DFT results

[rev-vdW-DF2] Al2InGaSe2S2 in Cm, Cm order with 67% unlike pairs (remark: doubtful: it relaxed to a cell whose proportions differ from the given one's by over 8%): energy relative to the Cm ordering with 0% unlike pairs = -6.290 meV atom⁻¹